First-principles data

r²SCAN+rVV10 predicts that Hf3SnO8 [P-1] (partner: Al(111), face: (1 0 0)) has a r2SCAN+rVV10 work of adhesion Wad with Al(111) of 2.15 J/m^2, an adhesion-to-cohesion ratio for contact with aluminum (111) at the r²SCAN-rVV10 level of 0.98 and an interfacial energy γ with the aluminum (111) surface calculated using r2SCAN+rVV10 of 1.03 J/m^2.